PBE0-D3(BJ) gives the gas-phase reaction Zr(NMe2)4(AsH3) → Zr(NMe2)4 + AsH3 (remark: a ligand is only loosely held) a length of the Zr-As bond to the dissociating ligand before dissociation of 3.985 Å, a Σ(Wiberg-Mayer bond orders) to the leaving ligand of 0.02, an atoms-in-molecules (AIM) charge on the leaving ligand in the reactant of 0.00 e and a ΔE_elec for dissociation into unrelaxed fragments of 24 kJ mol⁻¹.